## missing nitrogen atom near the interface of Al0.25Ga0.75N coherently grown on GaN(0001), 6.2 Å deep in GaN from interface 2, the N-polar (000-1) face of GaN in contact with Al0.25Ga0.75N, 4-fold Ga coordinated
r²SCAN results
remark: one site in one model; one charge is only metastable; the same calculation in HSE06 missed its lab check
Et − Ev (+3/+2), GaN: -0.07 eV
Et − Ev (+3/+1), GaN: -0.09 eV
Et − Ev (+2/+1), GaN: -0.11 eV
Et − Ev (+1/0), GaN: 2.45 eV
Et − Ev (0/-1), GaN: 2.60 eV

## wurtzite AlN with La on 16.7% of the cation sites, (0001) film at -1% biaxial strain, one quasi-random Al40La8N48 cell
r2SCAN+rVV10 results
effective coordination number of Al: 3.9
average bond length lav of Al: 1.906 Å
effective coordination number of La: 4.1
average bond length lav of La: 2.329 Å
effective coordination number of N: 3.5
average bond length lav of N: 1.915 Å

## Cu in place of one Al atom 4.3 Å below the Al/Rh-terminated RhAl(110) surface
r2SCAN+rVV10 on rescaled rev-vdW-DF2 geometries results
remark: the same calculation in rev-vdW-DF2 missed its lab check on pure metals
substitution energy of Cu for Al relative to bulk Cu and bulk Al: 1.96 eV

## Co(acac) adsorbed on Al/Co-terminated CoAl(110), acac: acetylacetonate
rev-vdW-DF2 results
remark: this method missed its lab check; the program warned about an electronic state
formation energy relative to Co(s), CH4(g), H2O(g) and H2(g): 4.42 eV

## α-cristobalite SiO2(101) with single silanols (one OH per surface Si) at 4.9 per nm², reaction O-H* + CoCp2 → O-Co(C5H5)* + CpH (first ligand exchange), 1.63 nm² surface cell
r2SCAN+rVV10 results
net Bader charge of the reacting O atom at the saddle point: -1.45 e
net Bader charge of the reacting H atom at the saddle point: 0.47 e
net Bader charge of the reacting Co atom at the saddle point: 0.91 e

## a free-standing (001) film of 6 cation layers cut from monoclinic (P21/c) HfO2, with 1 NH3 taken up on each face per 26 Å² cell
r2SCAN+rVV10 results
remark: not checked against measurements
E_surf (mean of both faces, relative to the crystal and free NH3 at 0 K): 1.00 J/m2
formation energy relative to monoclinic P21/c bulk and gas-phase NH3 at 0 K: 274.9 meV per cation
average adsorption energy E_ads per NH3 molecule, referenced to the clean slab (negative if favourable): -1.697 eV

## corundum (Al2O3), complex of a missing oxygen atom and a silicon dopant on an aluminum site, charge 0, spin 1/2, about C1 symmetry, nucleus: Al with 5 O at 1.87 to 2.05 Å, 3.11 Å from the atom with the most spin
r2SCAN on HSE06 geometries results
remark: this charge is never the stable one; the isotropic part lacks core polarization
a_iso(²⁷Al): 489 MHz
axial hyperfine coupling constant b of ²⁷Al with A∥ = a + 2b: 19.4 MHz

## bare Ge(100)-p(2×2) buckled-dimer surface, etch step CH3F(g) → CH3 (on 1 Ge) + F (on 1 Ge) (CH3F breaking its C-F bond), 1.28 nm² surface cell
transition-state theory on r2SCAN+rVV10 results
remark: not checked against measurements
log10(rate/s⁻¹) per free site, from the gas at 1 Torr and 25 °C: 0.6
log10(rate/s⁻¹) per free site, from the gas at 1 Torr and 250 °C: 1.2
log10(rate/s⁻¹) per free site, from the gas at 1 Torr and 600 °C: 1.7
log10 k_ads→TS (s⁻¹) at 25 °C, adsorbed state as reactant: 4.5
log10 k_ads→TS (s⁻¹) at 250 °C, adsorbed state as reactant: 7.7
log10 k_ads→TS (s⁻¹) at 600 °C, adsorbed state as reactant: 9.5

## (001)Si/HfSiO4 structure, Si dangling bond (backed by three Si) (charge -1; 0.3 Å into the Si from the interface; nearest its centre are Si at 0.0 Å, Si at 2.4 Å and Si at 2.4 Å) in a stack
PBEsol on HSE06 geometries results
remark: atoms' shifts narrowly missed their lab check; one small model of the interface
defect-induced initial-state O 1s core-level shift for one atom 3.9 Å from the defect center: -0.15 eV
defect-induced Si 2p BE shift without final-state effects (mean of 3 atoms 4.0 Å from the defect center): -0.29 eV
defect-induced Si 2p BE shift without final-state effects (mean of 2 atoms 4.1 Å from the defect center): -0.28 eV
defect-induced initial-state O 1s core-level shift for one atom 4.2 Å from the defect center: -0.27 eV
defect-induced initial-state O 1s core-level shift for one atom 4.3 Å from the defect center: -0.15 eV

## Mo(acac)3/O2 thermal ALD of Mo on the Mo(110) substrate with an extra NH3 step ending each cycle, doses: 10 Pa for 2 s then 100 Pa for 10 s then 100 Pa for 10 s, with 5 s purges, acac: acetylacetonate
a mean-field microkinetic model on r2SCAN+rVV10//rev-vdW-DF2 (worse than guessing on published processes) results
remark: this model missed its lab check; the precursor already loosens a ligand as it lands; the model has no sink for the precursor's carbon, so any that stays limits growth; saturation is unsure, as dense layers rebuild the surface; no growth of Mo, with solid MoO2 favoured; that may be false, as this functional puts deposition too far uphill
net growth per cycle (GPC) of Mo at 100 °C: 0.00 atoms/nm²
net growth per cycle (GPC) of Mo at 200 °C: 0.00 atoms/nm²
net growth per cycle (GPC) of Mo at 300 °C: 0.00 atoms/nm²
net growth per cycle (GPC) of Mo at 400 °C: 0.00 atoms/nm²

## PdBaSi3 (I4mm), cell and coordinates from the r²SCAN meta-GGA
r2SCAN + spin-orbit coupling results
mean Fermi velocity vF: 7.84 ×10⁵ m/s

## bare Si(100) in the p(2×2) buckled-dimer reconstruction, C atom (bonded to 3 H and Al; one of 2 alike) of intact adsorbed AlMe2Cl, at a coverage of 0.85/nm²
r2SCAN ΔSCF on r2SCAN+rVV10 geometries results
remark: not checked against measurements; partly dissociated, with a bond stretched by over 18%; at best metastable, as a reacted form is lower
C 1s core-electron binding energy shift (ΔCEBE) relative to C attached to 3 H and Al in an isolated (CH3)2AlCl molecule: -1.65 eV
initial-state part of the C 1s shift (relative to C bonded to 3 H and Al in gaseous AlMe2Cl): -0.08 eV
final-state (screening) part of the C 1s shift (relative to C bonded to 3 H and Al in gaseous AlMe2Cl): -1.57 eV